{"compound": "tetragonal TiSrO3", "space_group": "I4/mcm, no. 140", "system": "Tc(Ti), charge -1, spin 1, about C2h symmetry, nucleus: O with 1 Ti at 1.87 Å, 1 Tc at 2.01 Å and 2 Sr at 2.70 to 2.71 Å, 2.01 Å from the atom with the most spin, mean of 2 alike", "method": "HSE", "remark": "some of the distortion may be the host's own", "principal ¹⁷O hyperfine value (smallest in size) [MHz]": -2.04, "principal ¹⁷O hyperfine value (middle in size) [MHz]": -2.59, "principal ¹⁷O hyperfine value (largest in size) [MHz]": 4.70, "core-polarization part of the isotropic ¹⁷O hyperfine coupling [MHz]": 2.96}
{"compound": "zinc-blende GaAs", "space_group": "F-43m", "system": "O on As's site next to Te on As's site, charge +1, spin 1/2, about C1 symmetry, nucleus: O with 3 Ga at 1.97 to 2.02 Å, part of the defect, 3.04 Å from the atom with the most spin", "method": "HSE", "remark": "this charge is never the stable one", "principal ¹⁷O hyperfine value (smallest in size) [MHz]": -141, "principal ¹⁷O hyperfine value (middle in size) [MHz]": -141, "principal ¹⁷O hyperfine value (largest in size) [MHz]": -158, "core-polarization part of the isotropic ¹⁷O hyperfine coupling [MHz]": 1.12}
{"compound": "rutile SnO2", "system": "Ru(Sn), charge +1, spin 3/2, about D2h symmetry, nucleus: O with 1 Ru at 1.95 Å and 2 Sn at 2.11 to 2.13 Å, 1.95 Å from the atom with the most spin, mean of 4 alike", "method": "HSE", "principal ¹⁷O hyperfine value (smallest in size) [MHz]": -1.49, "principal ¹⁷O hyperfine value (middle in size) [MHz]": 4.99, "principal ¹⁷O hyperfine value (largest in size) [MHz]": -13.9, "core-polarization part of the isotropic ¹⁷O hyperfine coupling [MHz]": 5.22}
{"compound": "α-quartz SiO2", "space_group": "P3221", "system": "Hf on Si's site next to Zr on Si's site, charge +1, spin 1/2, about C1 symmetry, nucleus: O with 1 Si at 1.62 Å and 1 Zr at 1.90 Å, 2.52 Å from the atom with the most spin", "method": "HSE", "principal ¹⁷O hyperfine value (smallest in size) [MHz]": 0.98, "principal ¹⁷O hyperfine value (middle in size) [MHz]": 1.39, "principal ¹⁷O hyperfine value (largest in size) [MHz]": -21.5, "core-polarization part of the isotropic ¹⁷O hyperfine coupling [MHz]": 6.05}
{"compound": "ordered Hf0.5Zr0.5O2", "space_group": "Pc, no. 7", "system": "(V(O)–W(Hf)) defect complex, polar orthorhombic phase, Hf and Zr in alternate (001) planes, charge +3, spin 1/2, on the O site with 2 Hf and 2 Zr at a mean 2.19 Å, about C1 symmetry, nucleus: O with 1 W at 1.96 Å, 1 Hf at 2.07 Å and 1 Zr at 2.23 Å, 1.96 Å from the atom with the most spin", "method": "HSE", "principal ¹⁷O hyperfine value (smallest in size) [MHz]": 6.68, "principal ¹⁷O hyperfine value (middle in size) [MHz]": 8.20, "principal ¹⁷O hyperfine value (largest in size) [MHz]": -8.60, "core-polarization part of the isotropic ¹⁷O hyperfine coupling [MHz]": 1.95}
{"compound": "monoclinic ZrO2", "system": "(Ta(Zr)–Ga(Zr)) defect complex, charge -1, spin 1/2, about C1 symmetry, nucleus: O with 1 Ta at 2.02 Å and 2 Zr at 2.11 to 2.15 Å, 2.02 Å from the atom with the most spin", "method": "HSE", "principal ¹⁷O hyperfine value (smallest in size) [MHz]": -1.84, "principal ¹⁷O hyperfine value (middle in size) [MHz]": 5.35, "principal ¹⁷O hyperfine value (largest in size) [MHz]": 7.16, "core-polarization part of the isotropic ¹⁷O hyperfine coupling [MHz]": 0.23}
{"compound": "HfO2", "space_group": "Pca2_1, no. 29", "system": "(V(O)–Ti(Hf)) defect complex, charge +1, spin 1/2, on the O site with 4 Hf at a mean 2.18 Å, about C1 symmetry, nucleus: O with 2 Hf at 2.05 to 2.09 Å and 1 Ti at 2.14 Å, 2.14 Å from the atom with the most spin", "method": "HSE", "remark": "the electron may be partly the host's own", "principal ¹⁷O hyperfine value (smallest in size) [MHz]": -2.94, "principal ¹⁷O hyperfine value (middle in size) [MHz]": 3.91, "principal ¹⁷O hyperfine value (largest in size) [MHz]": 4.43, "core-polarization part of the isotropic ¹⁷O hyperfine coupling [MHz]": 0.46}
{"compound": "β-Ga2O3", "system": "(Mg(Ga)–Hf(Ga)) defect complex, charge +1, spin 1/2, on the Ga site with 6 O at a mean 2.00 Å and the Ga site with 6 O at a mean 2.00 Å, about C1 symmetry, nucleus: O with 2 Ga at 1.92 to 2.09 Å and 1 Mg at 2.12 Å, with the most spin", "method": "HSE", "principal ¹⁷O hyperfine value (smallest in size) [MHz]": 75.2, "principal ¹⁷O hyperfine value (middle in size) [MHz]": 77.7, "principal ¹⁷O hyperfine value (largest in size) [MHz]": -311, "core-polarization part of the isotropic ¹⁷O hyperfine coupling [MHz]": 110}
{"compound": "cubic Y2O3", "space_group": "Ia-3", "system": "Ge on Y's site next to Ge on Y's site, charge +1, spin 1/2, on the Y site with 6 O at a mean 2.28 Å and the Y site with 6 O at a mean 2.28 Å, about C1 symmetry, nucleus: O with 1 Ge at 1.82 Å and 2 Y at 2.26 to 2.32 Å, 1.82 Å from the atom with the most spin", "method": "HSE", "remark": "this charge is never the stable one", "principal ¹⁷O hyperfine value (smallest in size) [MHz]": -32.3, "principal ¹⁷O hyperfine value (middle in size) [MHz]": -32.4, "principal ¹⁷O hyperfine value (largest in size) [MHz]": -78.0, "core-polarization part of the isotropic ¹⁷O hyperfine coupling [MHz]": 11.8}
{"compound": "sapphire (Al2O3)", "system": "(Ge(Al)–Ge(Al)) defect complex, charge -1, spin 1/2, about C1 symmetry, nucleus: O with 3 Al at 1.82 to 1.94 Å and 1 Ge at 2.04 Å, 2.04 Å from the atom with the most spin", "method": "HSE", "remark": "this charge is never the stable one", "principal ¹⁷O hyperfine value (smallest in size) [MHz]": -136, "principal ¹⁷O hyperfine value (middle in size) [MHz]": -136, "principal ¹⁷O hyperfine value (largest in size) [MHz]": -213, "core-polarization part of the isotropic ¹⁷O hyperfine coupling [MHz]": 19.1}
{"compound": "anatase TiO2", "space_group": "I41/amd", "system": "Co on Ti's site, charge +2, spin 3/2, about C1 symmetry, nucleus: O with 1 Co at 1.76 Å and 2 Ti at 2.02 to 2.08 Å, 1.76 Å from the atom with the most spin", "method": "HSE", "remark": "a lower, rearranged state exists", "principal ¹⁷O hyperfine value (smallest in size) [MHz]": 5.07, "principal ¹⁷O hyperfine value (middle in size) [MHz]": 8.35, "principal ¹⁷O hyperfine value (largest in size) [MHz]": -34.5, "core-polarization part of the isotropic ¹⁷O hyperfine coupling [MHz]": 10.2}
{"compound": "rocksalt MgO", "system": "Rh(Mg), charge 0, spin 1/2, about D4h symmetry, nucleus: O with 5 Mg at 1.98 to 2.09 Å and 1 Rh at 2.28 Å, 2.28 Å from the atom with the most spin, mean of 2 alike", "method": "HSE", "principal ¹⁷O hyperfine value (smallest in size) [MHz]": -62.9, "principal ¹⁷O hyperfine value (middle in size) [MHz]": -62.9, "principal ¹⁷O hyperfine value (largest in size) [MHz]": -108, "core-polarization part of the isotropic ¹⁷O hyperfine coupling [MHz]": 11.6}
{"compound": "hexagonal La2O3", "space_group": "P-3m1", "system": "Ti on La's site, charge 0, spin 1/2, about Cs symmetry, nucleus: O with 1 Ti at 2.03 Å and 3 La at 2.45 to 2.51 Å, 2.03 Å from the atom with the most spin", "method": "HSE", "principal ¹⁷O hyperfine value (smallest in size) [MHz]": 6.24, "principal ¹⁷O hyperfine value (middle in size) [MHz]": 6.85, "principal ¹⁷O hyperfine value (largest in size) [MHz]": -8.25, "core-polarization part of the isotropic ¹⁷O hyperfine coupling [MHz]": 2.22}
{"compound": "rutile GeO2", "space_group": "P42/mnm", "system": "Mn on Ge's site, charge -1, spin 2, about D2h symmetry, nucleus: O with 3 Ge at 1.86 to 1.93 Å, 3.45 Å from the atom with the most spin, mean of 4 alike", "method": "HSE", "principal ¹⁷O hyperfine value (smallest in size) [MHz]": -0.24, "principal ¹⁷O hyperfine value (middle in size) [MHz]": -0.37, "principal ¹⁷O hyperfine value (largest in size) [MHz]": -1.07, "core-polarization part of the isotropic ¹⁷O hyperfine coupling [MHz]": 0.05}
{"compound": "HfSiO4", "space_group": "I4_1/amd, no. 141", "system": "(V(Si)–Ti(Hf)) defect complex, charge -1, spin 1/2, about C2v symmetry, nucleus: O with 1 O at 1.31 Å and 2 Hf at 2.14 to 2.81 Å, with the most spin, mean of 2 alike", "method": "HSE", "principal ¹⁷O hyperfine value (smallest in size) [MHz]": 40.4, "principal ¹⁷O hyperfine value (middle in size) [MHz]": 46.2, "principal ¹⁷O hyperfine value (largest in size) [MHz]": -217, "core-polarization part of the isotropic ¹⁷O hyperfine coupling [MHz]": 72.3}
{"compound": "Si2N2O", "space_group": "Cmc2_1, no. 36", "system": "Ni(Si), charge 0, spin 2, about C1 symmetry, nucleus: O with 1 Si at 1.60 Å and 1 Ni at 1.77 Å, 1.77 Å from the atom with the most spin", "method": "HSE", "principal ¹⁷O hyperfine value (smallest in size) [MHz]": -13.4, "principal ¹⁷O hyperfine value (middle in size) [MHz]": -16.9, "principal ¹⁷O hyperfine value (largest in size) [MHz]": -27.1, "core-polarization part of the isotropic ¹⁷O hyperfine coupling [MHz]": 7.76}
{"compound": "ZrSiO4", "space_group": "I4_1/amd, no. 141", "system": "(P(Si)–F(O)) defect complex, charge -1, spin 1/2, about C1 symmetry, nucleus: O with 1 Si at 1.62 Å and 2 Zr at 2.21 to 2.24 Å, 5.65 Å from the atom with the most spin", "method": "HSE", "remark": "this charge is never the stable one", "principal ¹⁷O hyperfine value (smallest in size) [MHz]": -6.88, "principal ¹⁷O hyperfine value (middle in size) [MHz]": -7.08, "principal ¹⁷O hyperfine value (largest in size) [MHz]": -8.58, "core-polarization part of the isotropic ¹⁷O hyperfine coupling [MHz]": 0.04}
{"compound": "h-BN", "space_group": "P6_3/mmc, no. 194", "system": "(O(N)–B(N)) defect complex, at the measured lattice, charge 0, spin 1/2, about C1 symmetry, nucleus: O with 3 B at 1.44 to 1.53 Å, part of the defect, 2.62 Å from the atom with the most spin", "method": "HSE", "principal ¹⁷O hyperfine value (smallest in size) [MHz]": 1.44, "principal ¹⁷O hyperfine value (middle in size) [MHz]": -2.15, "principal ¹⁷O hyperfine value (largest in size) [MHz]": 2.36, "core-polarization part of the isotropic ¹⁷O hyperfine coupling [MHz]": 0.90}